DFT results

Task: estimate the HSE result for a sodium substitutional on gallium (Na_Ga) in beta-gallium oxide (4i site, CN = 6 (O), mean d = 1.99 Å) (remark: this charge state isn't settled).
Answer: distance between Na and its nearest neighbor O in the +3 charge state 2.17 Å and Na off-site displacement, q = +3 0.95 Å